Calculated properties

YInO3 (space group Pna21) by MACE-MPA-0 (machine-learned potential) → formation energy -2.67 eV/atom
PdPtNiSi3 (space group R3m) by DFT-PBEsol → bulk modulus 155 GPa
tetragonal V2BiLuO8 (space group I-4m2, No. 119) by PET-OMAD-S (machine-learned potential) → shear modulus (Hill average) 44.02 GPa, Young's modulus (Hill average) 118.0 GPa, highest zone-centre vibration of the computed cell 864.9 cm⁻¹, Poisson's ratio (Hill average) 0.340, longitudinal speed of sound in a polycrystal 5.374 km/s, transverse speed of sound in a polycrystal 2.647 km/s
orthorhombic W5Ta3 (space group Pmm2, No. 25) by PET-OMAD-S (machine-learned potential) → formation energy 0.04 eV/atom